Computed values

[LDA+U] GeF2 (germanium difluoride) [P212121]: calculated largest eigenvalue gap in the neighborhood of the Fermi level = 3.918 eV, calculated occupied-unoccupied gap = 3.918 eV